First-principles data

formula	space group	case	method	remark	result	lab value
Br4O4Sc3V	#42	at 1.5 GPa	HSE06+D3(BJ)	-	minimum optical phonon frequency ω_min at the Γ point (imaginary modes negative) 56.06 cm^-1	-
C3Si2W	#44	+1.5% uniaxial strain along [001], other dimensions held	DFT-r2SCAN	-	near-Fermi-level density of states (DOS, window half-width ≈ 0.2 eV) 0.367 states/eV per atom; ΔE vs. the undeformed cell 2.778 meV per atom; stress along the uniaxial loading direction (positive for tension) 5.165 GPa	-
Al5C3N	#186	+1.5% biaxial strain in the (10-10) plane	GW (G0W0@PBEsol)	-	calculated lowest direct band-gap energy E_dir 2.444 eV	-
Br4Cl2InRbSn	#5	-	DFT-r2SCAN	-	atomic volume 37 Å³/atom	-
AsBiTe	#12	at 1 GPa	r2SCAN+D3(BJ)	-	length of lattice vector a 5.988 Å; lattice constant b 5.893 Å; cell parameter along the c axis 10.42 Å; mass density 7.436 g/cm^3; mean distance to the closest neighbouring atom 2.730 Å	-
intermetallic NiPdAg4	#47	-	PBEsol+DMFT	-	max. long-lived d moment (PM state) 0.543 μ_B; largest instantaneous d-shell magnetic moment 1.004 μ_B; ratio of the quasiparticle effective mass to the band mass 2.206	-
intermetallic Hf4VRu	#123	-	DFT-PBEsol	not the ground state	minimum optical phonon frequency ω_min at the Γ point (imaginary modes negative) 44.38 cm^-1	-
RbCuTe	P63/mmc	-	PET-OMat-S+D3(BJ) (machine-learned potential)	without LO-TO splitting	highest phonon wavenumber at q = 0 (without LO–TO splitting) 174 cm^-1	-
GeHfO8Sn2	#35	-	DFT-PBEsol	-	static εr 16	-
In6NP2As3	P3m1	-	DFT-PBEsol	without LO-TO splitting	highest phonon wavenumber at q = 0 (without LO–TO splitting) 487 cm^-1	-
AgIn2PSe2	#119	+1% biaxial strain in the (001) plane	WC	-	atomic volume 27 Å³/atom	-
AlCa3Ga2NbO14Si2	#5	+1% uniaxial strain along [100], other dimensions held	sX-LDA	-	calculated lowest direct band-gap energy E_dir 5.367 eV	-
tantalum vanadium tungsten carbide (Ta3VW2C3)	#156	-	rev-vdW-DF2	-	near-Fermi-level density of states (DOS, window half-width ≈ 0.2 eV) 0.409 states/eV per atom	-
zinc hafnium tin oxide (Zn2HfSnO6)	#146	-	DFT-PBEsol	-	minimum optical phonon frequency ω_min at the Γ point (imaginary modes negative) 112.1 cm^-1	-
anatase-type O2Sn	-	-	PBEsol+D3(BJ)	-	calculated bandgap energy 1.7 eV	O2Sn (phase not stated): band gap 3.6 eV (macroscopic bulk)
AsNa2Se4Tl	#121	-	DFT-PBEsol	-	formation enthalpy -0.5 eV per atom	-
Nb3Mo	C2/m	-	DFT-HSE06	-	near-Fermi-level density of states (DOS, window half-width ≈ 0.4 eV) 0.764 states/eV per atom	-
intermetallic Mo2W5	#166	-	DFT-PBEsol	-	minimum optical phonon frequency ω_min at the Γ point (imaginary modes negative) 141.5 cm^-1	-
intermetallic TaIrPdNi	#119	-	DFT (LDA)	doubtful: it includes the strain energy of another functional's geometry	formation enthalpy -0.4 eV per atom	-
SbSc2Se	#123	-	DFT-HSE06	-	near-Fermi-level density of states (DOS, window half-width ≈ 0.2 eV) 0.353 states/eV per atom; ⟨vF⟩ 6.813 10⁵ m/s; shear modulus (VRH average) 49.00 GPa; Hill-averaged Young's modulus 121.9 GPa; elastic modulus C11 138.4 GPa; elastic modulus C12 71.56 GPa	-
intermetallic Ca3Mg	#221	-	PET-OMat-S (machine-learned potential)	-	formation enthalpy 0.0 eV per atom	-
intermetallic Sc2ZrZn	#99	-	DFT-r2SCAN	-	phonon-induced electrical resistivity parallel to the basal plane at 300 K 80.21 μΩ-cm; phonon-limited electrical resistivity ρc at 300 K 130.2 μΩ-cm; electron-phonon mass enhancement parameter λ 0.428; electronic mean free path ℓ at 300 K 2.391 nm	-
intermetallic NbRh2	#65	-	GAM	-	formation enthalpy -0.5 eV per atom	-
Al2CNSc6	#225	+2.4% uniaxial strain along [111]	DFT-r2SCAN	-	resistivity ρ at 300 K 23 μΩ-cm	-